Computed values

At the r2SCAN meta-GGA level, rock-salt NaCl (Fm-3m, No. 225) (at 2 GPa) shows a cell parameter a of 5.470 angstrom, a calculated density of 2.371 g/cm3, an average distance from each atom to its closest neighbor of 2.735 angstrom, a minimum first-shell distance around Na of 2.735 angstrom, a d_max from Na to its first coordination shell of 2.735 angstrom and a ΔV/V0 of -6.085 %. Experimentally, NaCl (halite, Fm-3m) at ambient pressure has a = 5.64 Å and a density of 2.16 g/cm³ (298 K). According to r2SCAN meta-GGA, Au2CuInSn (P3m1, No. 156) (-1.5% biaxial strain in the (11-20) plane) has a cell parameter a of 4.514 angstrom, a unit-cell edge length c of 5.502 angstrom, a calculated density of 11.60 g/cm3, an average distance from each atom to its closest neighbor of 2.705 angstrom, a minimum first-shell distance around In of 2.730 angstrom and a d_max from In to its first coordination shell of 3.288 angstrom. According to r2SCAN meta-GGA, HfSiO4 (P2) (-1.5% uniaxial strain along [010]) has a cell parameter a of 5.737 angstrom, a lattice parameter b of 6.063 angstrom, a unit-cell edge length c of 9.521 angstrom, a calculated density of 4.072 g/cm3, an average distance from each atom to its closest neighbor of 1.701 angstrom and a minimum first-shell distance around Si of 1.614 angstrom. In experiments on unstrained HfSiO4 (tetragonal, I41/amd), the density is 7 g/cm³ (298 K). At the rev-vdW-DF2 level, MoVSn2Se8 (Pm, No. 6) (+1.6% biaxial strain in the (001) plane) shows a cell parameter a of 8.970 angstrom, a lattice parameter b of 3.600 angstrom, a unit-cell edge length c of 8.752 angstrom, a calculated density of 5.973 g/cm3, an average distance from each atom to its closest neighbor of 2.597 angstrom and a minimum first-shell distance around V of 2.448 angstrom.